Calculated properties

Ag2SnWO6 (space group R-3) was studied in PET-OMat-S (machine-learned potential) (remark: without LO-TO splitting), where its highest optical phonon frequency at Γ equals 817 cm^-1.
Within PBEsol, TaNbC2 (space group Pmma) (remark: without LO-TO splitting) is found to have a highest optical phonon frequency at Γ of 749 cm^-1.